r²SCAN predicts that Co4Ga3Al (P4/mmm) has a Weiss constant θ of -138 K.
r²SCAN gives the 193Ir Mössbauer spectrum of monoclinic IrRu5 (Cm) an electric quadrupole splitting at the iridium nucleus of -0.32 mm/s, a main component Vzz of the EFG tensor at Ir of -2.07 ×10²¹ V/m² and an EFG asymmetry parameter η at the Ir site of 0.12.
r²SCAN predicts that the 193Ir Mössbauer spectrum of Ca2IrPdN (P4/mmm) has an electric quadrupole splitting at the iridium nucleus of -8.85 mm/s, a main component Vzz of the EFG tensor at Ir of -57.4 ×10²¹ V/m² and an EFG asymmetry parameter η at the Ir site of 0.00.
r2SCAN + SOC gives SrPbMnBr6 (P-31c) a manganese orbital moment m_orb for S ∥ c of 0.013 Bohr magnetons and a Mn orbital moment for magnetization along [1 −1 0] of 0.013 Bohr magnetons.
r2SCAN+U predicts that monoclinic CoAgK2F6 (C2/m) has a formation energy from the elements of -2.4 eV/atom.
r²SCAN gives orthorhombic PbAg2GeS4 (Ama2) a F_vib including zero-point energy at 200 K of -4 meV/atom.
r2SCAN+U gives Ni3Se4O10Cl2 (C2/m) (at 300 K) an intragrain lattice thermal conductivity along a for a grain size of 100 nm of 1.1 W m-1 K-1.
r2SCAN+rVV10 predicts that Imma Zn2SnO4(001) [spinel (100)]/I-42m Cu2CdSiTe4(001) has a work of separation W_sep of 0.83 J m-2 and a dipole potential step across the interface of -0.26 eV.
r²SCAN gives cubic Au3Sr2Ba2 (I2_13) a main component Vzz of the EFG tensor at Au of 17.7 ×10²¹ V/m², an EFG asymmetry parameter η at the Au site of 0.95, a magnitude of the Au quadrupole coupling constant of 235 MHz and a frequency of the uppermost Au NQR line of 134 MHz.
r²SCAN predicts that Ta2V3B6 (Cmmm) has a real part ε1 of the complex permittivity for 633 nm light of 0.51.
r2SCAN + SOC predicts that Fe2CoAl (P4mm) has a MAE per unit volume of -1.00 MJ/m³ and an E_MCA of -0.098 meV per magnetic atom.
r²SCAN gives Sr2RuZn6 (P-3m1) a universal elastic anisotropy index of 0.81.
r²SCAN predicts that Na2C2O4 (P21/c) (at 300 K) has a frequency at 50% cumulative lattice thermal conductivity of 70 cm-1.
r²SCAN gives orthorhombic InIrCa (Pnma) a main component Vzz of the EFG tensor at Ir of -9.11 ×10²¹ V/m² and an EFG asymmetry parameter η at the Ir site of 0.91.
GW (G0W0 from r2SCAN) predicts that trigonal InCoTeO6 (P312) has a calculated Eg of 2.9 eV.
GW (G0W0 from HSE06) predicts that cubic RuMnTaGe (F-43m) has a calculated lowest direct bandgap of 0.73 eV.